When ordered MgPbS0.5Se1.5 (P3m1, no. 156) is calculated with MACE-MPA-0 (machine-learned potential), the volume is 32.3 Å³ per atom.